DFT results

We ran PBEsol on HSE06 geometries on a Se atom occupying an O lattice site in quartz (silica) [P3₂21, #154] (charge -1, spin 1/2, about C1 symmetry, nucleus: O with 2 Si at 1.60 to 1.61 Å, 3.47 Å from the atom with the most spin) (remark: this charge is never the stable one) and found that its ¹⁷O isotropic hyperfine coupling constant is -15.7 MHz, its anisotropic part b of the ¹⁷O hyperfine interaction (A∥ = a_iso + 2b) is -0.68 MHz, its ¹⁷O quadrupolar coupling constant C_Q is -5.10 MHz and its N↑ − N↓ in the atom's Voronoi cell is 0.023 electrons.